Simulation summary

HSE06 + SOC run on RhSnTe (P2_1/c), holes finished: Seebeck coefficient at 300 K and a carrier concentration of 1e+18 cm⁻³ = 392 uV/K, Seebeck coefficient at 300 K and a carrier concentration of 1e+19 cm⁻³ = 215 uV/K, Seebeck coefficient at 300 K and a carrier concentration of 1e+20 cm⁻³ = 115 uV/K, Seebeck coefficient at 300 K and a carrier concentration of 1e+21 cm⁻³ = 49 uV/K
r2SCAN + SOC run on AgInTeSe (Cc), holes (remark: The undoped crystal's own electrons and holes change the coefficient by 10 μV/K or more up to 10¹⁸ per cm³ at 600 K and up to 10¹⁹ at 900 K, and the second set's often at heavier doping and lower temperature too. Those values, of which some even have their sign reversed, hang on the gap, and on giving electrons and holes the same relaxation time. r2SCAN usually makes a gap too narrow. HSE06 gives these bands a gap of 0.81 eV) finished: Seebeck coefficient at 300 K and a carrier concentration of 1e+18 cm⁻³ = 404 uV/K, Seebeck coefficient at 300 K and a carrier concentration of 1e+19 cm⁻³ = 230 uV/K, Seebeck coefficient at 300 K and a carrier concentration of 1e+20 cm⁻³ = 115 uV/K, Seebeck coefficient at 300 K and a carrier concentration of 1e+21 cm⁻³ = 43 uV/K
r2SCAN + SOC run on arsenopyrite-type RuSbTe, electrons (remark: The undoped crystal's own electrons and holes change the coefficient by 10 μV/K or more up to 10¹⁸ per cm³ at 600 K and up to 10¹⁹ at 900 K, and the second set's often at heavier doping and lower temperature too. Those values, of which some even have their sign reversed, hang on the gap, and on giving electrons and holes the same relaxation time. r2SCAN usually makes a gap too narrow. HSE06 gives these bands a gap of 1.05 eV) finished: Seebeck coefficient at 300 K and a carrier concentration of 1e+18 cm⁻³ = -625 uV/K, Seebeck coefficient at 300 K and a carrier concentration of 1e+19 cm⁻³ = -428 uV/K, Seebeck coefficient at 300 K and a carrier concentration of 1e+20 cm⁻³ = -242 uV/K, Seebeck coefficient at 300 K and a carrier concentration of 1e+21 cm⁻³ = -112 uV/K
HSE06 + SOC run on Tl2AlF5 (Cmcm), electrons finished: Seebeck coefficient at 300 K and a carrier concentration of 1e+18 cm⁻³ = -491 uV/K, Seebeck coefficient at 300 K and a carrier concentration of 1e+19 cm⁻³ = -297 uV/K, Seebeck coefficient at 300 K and a carrier concentration of 1e+20 cm⁻³ = -129 uV/K, Seebeck coefficient at 300 K and a carrier concentration of 1e+21 cm⁻³ = -35 uV/K
r2SCAN + SOC run on Ag6SeSF2 (P1), electrons (remark: The undoped crystal's own electrons and holes change the coefficient by 10 μV/K or more up to 10¹⁸ per cm³ at 900 K, and the second set's often at heavier doping and lower temperature too. Those values hang on the gap, and on giving electrons and holes the same relaxation time. r2SCAN usually makes a gap too narrow. HSE06 gives these bands a gap of 1.28 eV) finished: Seebeck coefficient at 300 K and a carrier concentration of 1e+18 cm⁻³ = -388 uV/K, Seebeck coefficient at 300 K and a carrier concentration of 1e+19 cm⁻³ = -199 uV/K, Seebeck coefficient at 300 K and a carrier concentration of 1e+20 cm⁻³ = -64 uV/K
HSE06 + SOC run on Ba3SrTa2O9 (P6_3/m), holes (remark: The holes are so heavy that they may hop rather than move in bands, which the calculation assumes) finished: Seebeck coefficient at 300 K and a carrier concentration of 1e+18 cm⁻³ = 801 uV/K, Seebeck coefficient at 300 K and a carrier concentration of 1e+19 cm⁻³ = 602 uV/K, Seebeck coefficient at 300 K and a carrier concentration of 1e+20 cm⁻³ = 403 uV/K, Seebeck coefficient at 300 K and a carrier concentration of 1e+21 cm⁻³ = 200 uV/K
r2SCAN + SOC run on TiO2(B) (C2/m), electrons finished: Seebeck coefficient at 300 K and a carrier concentration of 1e+18 cm⁻³ = -632 uV/K, Seebeck coefficient at 300 K and a carrier concentration of 1e+19 cm⁻³ = -434 uV/K, Seebeck coefficient at 300 K and a carrier concentration of 1e+20 cm⁻³ = -242 uV/K, Seebeck coefficient at 300 K and a carrier concentration of 1e+21 cm⁻³ = -88 uV/K
r2SCAN + SOC run on KY(BH4)4 (Cmcm), electrons finished: Seebeck coefficient at 300 K and a carrier concentration of 1e+18 cm⁻³ = -612 uV/K, Seebeck coefficient at 300 K and a carrier concentration of 1e+19 cm⁻³ = -414 uV/K, Seebeck coefficient at 300 K and a carrier concentration of 1e+20 cm⁻³ = -221 uV/K, Seebeck coefficient at 300 K and a carrier concentration of 1e+21 cm⁻³ = -67 uV/K
HSE06 + SOC run on ordered BeGe0.5Si0.5As2 (I-4), holes finished: Seebeck coefficient at 300 K and a carrier concentration of 1e+18 cm⁻³ = 432 uV/K, Seebeck coefficient at 300 K and a carrier concentration of 1e+19 cm⁻³ = 246 uV/K, Seebeck coefficient at 300 K and a carrier concentration of 1e+20 cm⁻³ = 101 uV/K, Seebeck coefficient at 300 K and a carrier concentration of 1e+21 cm⁻³ = 35 uV/K
HSE06 + SOC run on ZnPdPt2O6 (Cmmm), holes finished: Seebeck coefficient at 300 K and a carrier concentration of 1e+18 cm⁻³ = 641 uV/K, Seebeck coefficient at 300 K and a carrier concentration of 1e+19 cm⁻³ = 443 uV/K, Seebeck coefficient at 300 K and a carrier concentration of 1e+20 cm⁻³ = 252 uV/K, Seebeck coefficient at 300 K and a carrier concentration of 1e+21 cm⁻³ = 85 uV/K
HSE06 + SOC run on CsC2N5 (C2/c), electrons finished: Seebeck coefficient at 300 K and a carrier concentration of 1e+18 cm⁻³ = -690 uV/K, Seebeck coefficient at 300 K and a carrier concentration of 1e+19 cm⁻³ = -491 uV/K, Seebeck coefficient at 300 K and a carrier concentration of 1e+20 cm⁻³ = -294 uV/K, Seebeck coefficient at 300 K and a carrier concentration of 1e+21 cm⁻³ = -109 uV/K
HSE06 + SOC run on K2TiO3 (Cmcm), holes finished: Seebeck coefficient at 300 K and a carrier concentration of 1e+18 cm⁻³ = 670 uV/K, Seebeck coefficient at 300 K and a carrier concentration of 1e+19 cm⁻³ = 472 uV/K, Seebeck coefficient at 300 K and a carrier concentration of 1e+20 cm⁻³ = 278 uV/K, Seebeck coefficient at 300 K and a carrier concentration of 1e+21 cm⁻³ = 126 uV/K